Computed values

According to DFT (PBE), a (110) slab of Al8Nb3 (space group C2/m, No. 12) (film thickness 7.1 Å) has an electron work function of 4.19 eV.